DFT results

| crystal | symmetry | functional | average volume per atom [Å³/atom] |
|---|---|---|---|
| Li2HfMoO6 | C2, no. 5 | MACE-MPA-0 (machine-learned potential) | 12.8 |